Calculated properties

Hf₃Ca₂O₈ [C2/m] by DFT-HSE06 -> net magnetic moment μ 0.00 Bohr magnetons per atom
BiRhS [P213] by DFT-HSE06 -> net magnetic moment μ 0.00 Bohr magnetons per atom
GeAs₂Se₄ [R3̄m] by r2SCAN+D4 -> vacuum level difference across the freestanding monolayer 0.00 eV
Ba2Ta2O7 [Cmcm] by DFT-r2SCAN (remark: without LO-TO splitting) -> highest phonon wavenumber at q = 0 (without LO–TO splitting) 866 cm-1